| Compound | Symmetry | Theory | Formation energy [eV/atom] |
|---|---|---|---|
| SnGeCO | R3m | DFT-PBEsol | -0.01 |
| monoclinic ordered Mg0.25Cd0.25Zn0.5Se | Pm | PET-MAD-S 1.6+D3(BJ) (machine-learned potential) | -0.96 |
| InGaNAs | R3m | DFT (r2SCAN) | -0.23 |
| monoclinic TiSi2O6 | C2 | DFT-PBE | -2.87 |